With r²SCAN, we obtain for CaRhBi (space group F-43m) a ρ of 7.94 g/cm³, an energy relative to the most stable decomposition products of 147 meV per atom, an atomisation energy per atom of 3.79 eV atom⁻¹ and a D(E_F) of 0.90 per eV per atom.
With r2SCAN+D4, we obtain for moly disulfide (MoS2) (space group No. 194) a ρ of 4.48 g/cm³. Measurements on MoS2 (P63/mmc) find a density of 4.999 g/cm³ (molybdenite).
With r²SCAN, we obtain for SrCaPd2H4 (space group P4/mmm) a ρ of 5.59 g/cm³, an energy relative to the most stable decomposition products of 29 meV per atom, an atomisation energy per atom of 3.27 eV atom⁻¹ and a D(E_F) of 0.25 per eV per atom.
With r²SCAN, we obtain for scheelite hafnium germanate a ρ of 8.45 g/cm³ and an energy relative to the most stable decomposition products of -14 meV per atom.
With r2SCAN+rVV10, we obtain for BaC (space group No. 12) a ρ of 3.66 g/cm³, an atomisation energy per atom of 5.05 eV atom⁻¹ and a D(E_F) of 0.65 per eV per atom.
With r2SCAN+rVV10, we obtain for Ba2Hg3 (space group No. 71) a ρ of 8.77 g/cm³, an energy relative to the most stable decomposition products of 70 meV per atom, an atomisation energy per atom of 1.87 eV atom⁻¹ and a D(E_F) of 0.71 per eV per atom.
Calculations on CsSi4(SeH)3Se7 (space group No. 146) with r²SCAN yield a ρ of 2.99 g/cm³, an energy relative to the most stable decomposition products of 2 meV per atom and an atomisation energy per atom of 3.39 eV atom⁻¹.
Calculations on Sr2Cu3O5 (space group Cmmm) with vdW-DF-cx yield a ρ of 5.68 g/cm³, an energy relative to the most stable decomposition products of 16 meV per atom and a D(E_F) of 0.37 per eV per atom.
Calculations on sulvanite-type Cu3TaS4 (space group P-43m) with r2SCAN+rVV10 yield a ρ of 5.13 g/cm³, an energy relative to the most stable decomposition products of -39 meV per atom and an atomisation energy per atom of 4.83 eV atom⁻¹.
With r2SCAN+rVV10, we obtain for Na(H2S)(SeH) (space group No. 12) a ρ of 1.67 g/cm³, an energy relative to the most stable decomposition products of 54 meV per atom and an atomisation energy per atom of 2.71 eV atom⁻¹.
Calculations on Rh2HfAl (space group No. 225) with r²SCAN yield a ρ of 11.12 g/cm³, an energy relative to the most stable decomposition products of 20 meV per atom, an atomisation energy per atom of 6.28 eV atom⁻¹ and a D(E_F) of 0.71 per eV per atom.
Calculations on Li2PbBi (space group No. 225) with r²SCAN yield a ρ of 7.76 g/cm³, an energy relative to the most stable decomposition products of 56 meV per atom, an atomisation energy per atom of 2.43 eV atom⁻¹ and a D(E_F) of 0.37 per eV per atom.
Calculations on NaLaO2 (space group Fd-3m) with r²SCAN yield a ρ of 4.86 g/cm³, an energy relative to the most stable decomposition products of 67 meV per atom and an atomisation energy per atom of 5.50 eV atom⁻¹.
Calculations on L10 MgIn with r²SCAN yield a ρ of 5.11 g/cm³, an energy relative to the most stable decomposition products of -11 meV per atom, an atomisation energy per atom of 2.19 eV atom⁻¹ and a D(E_F) of 0.36 per eV per atom.
With r²SCAN, we obtain for Ti6RuAs (space group No. 200) a ρ of 6.11 g/cm³, an energy relative to the most stable decomposition products of 155 meV per atom, an atomisation energy per atom of 5.09 eV atom⁻¹ and a D(E_F) of 1.28 per eV per atom.
Calculations on LiSr2CuP2 (space group No. 59) with r²SCAN yield a ρ of 3.97 g/cm³, an energy relative to the most stable decomposition products of 17 meV per atom and an atomisation energy per atom of 3.68 eV atom⁻¹.
With r2SCAN+rVV10, we obtain for Pb5Al2Te8 (space group No. 164) a ρ of 6.85 g/cm³, an energy relative to the most stable decomposition products of 57 meV per atom and an atomisation energy per atom of 3.31 eV atom⁻¹.
Calculations on RbCdSb (space group No. 198) with r²SCAN yield a ρ of 4.63 g/cm³, an energy relative to the most stable decomposition products of 65 meV per atom and an atomisation energy per atom of 1.91 eV atom⁻¹.
Calculations on MgCuGa (space group No. 62) with r2SCAN+rVV10 yield a ρ of 5.57 g/cm³, an atomisation energy per atom of 3.17 eV atom⁻¹ and a D(E_F) of 0.29 per eV per atom.
With r²SCAN, we obtain for MgIr2Al (space group Fm-3m) a ρ of 12.98 g/cm³, an energy relative to the most stable decomposition products of -13 meV per atom and a D(E_F) of 0.23 per eV per atom.
Calculations on Mg3Co4Si4 (space group No. 217) with GGA-PBEsol yield a ρ of 4.38 g/cm³ and a D(E_F) of 0.42 per eV per atom.
With r2SCAN+rVV10, we obtain for SrAuTeF (space group No. 129) a ρ of 8.19 g/cm³, an energy relative to the most stable decomposition products of 96 meV per atom and an atomisation energy per atom of 4.33 eV atom⁻¹.
Calculations on Li2CrO3 (space group No. 139) with r2SCAN+U yield a ρ of 3.84 g/cm³, an energy relative to the most stable decomposition products of 211 meV per atom and a D(E_F) of 0.17 per eV per atom.
Calculations on BaSrNH (space group No. 156) with r2SCAN+rVV10 yield a ρ of 4.76 g/cm³ and an atomisation energy per atom of 3.57 eV atom⁻¹.